DFT results

In4AlGaP3As3 (Cm) was studied in GGA-PBE, where its energy of mixing ΔE_mix (reference states: In4Ga2P3As3 and In4Al2P3As3, both in space group P1) equals -2.097 meV per atom.